tetragonal Nb2MoO7 (niobium molybdenum oxide) [I-4m2] by r²SCAN (remark: the magnetic order is undecided) -> magnetic moment 0.2 μB/atom
orthorhombic Mo2OsB2 (molybdenum osmium boride) [Pnnm] by r²SCAN -> magnetic moment 0.0 μB/atom
hexagonal ThOs3Si2 (thorium osmium silicide) [P6/mmm] by r²SCAN -> magnetic moment 0.0 μB/atom
orthorhombic K3PdAs (potassium palladium arsenide) [Cmcm] by r2SCAN+rVV10 -> magnetic moment 0.1 μB/atom
trigonal ZrBe2Ge2 (zirconium beryllium germanide) [P-3m1] by r²SCAN -> magnetic moment 0.0 μB/atom
tetragonal barium copper sulfide fluoride (BaCuSF) [P4/nmm] by r²SCAN -> magnetic moment 0.0 μB/atom
cubic NbSeI [F-43m] by optB86b-vdW (remark: the magnetic order is undecided) -> magnetic moment 0.2 μB/atom
hexagonal CaSiB [P-6m2] by r²SCAN -> magnetic moment 0.0 μB/atom
orthorhombic TlCuZrS3 (thallium copper zirconium sulfide) [Cmcm] by r²SCAN -> magnetic moment 0.0 μB/atom
NaPb2Br5 [C2/c] by r2SCAN+rVV10 -> magnetic moment 0.0 μB/atom
tetragonal PdIn2 intermetallic [I4/mcm] by r2SCAN+rVV10 -> magnetic moment 0.0 μB/atom
tetragonal LaAuAl intermetallic [I4_1md] by r²SCAN -> magnetic moment 0.0 μB/atom